We ran PBEsol on V2InC [P6_3/mmc] and found that its density of states within about 0.2 eV of the Fermi level is 0.621 states/eV per atom.

We ran PBE on PtCd4 [P4/nbm] (remark: doubtful) and found that its density of states within about 0.2 eV of the Fermi level is 0.270 states/eV per atom.

When PbMnAs2 [R3m] (at 4 GPa) is calculated with BLYP, the density of states within about 0.2 eV of the Fermi level is 0.502 states/eV per atom, the mean Fermi velocity is 4.452 10⁵ m/s, the spin polarisation near the Fermi level is 1.74 % and the largest spin moment on one atom is 3.797 μB.

When Ca2P [R-3m] is calculated with PBE+D3, the density of states within about 0.2 eV of the Fermi level is 0.663 states/eV per atom and the mean Fermi velocity is 2.932 10⁵ m/s.